Computed values

formula & symmetry & theory & formation energy [eV/atom] \\
\hline
HoNiO₃ perovskite & Pnma, no. 62 & DFT (r2SCAN) & -2.6 \\
CaCd2Te3 & Cc & r2SCAN+rVV10 & -0.9 \\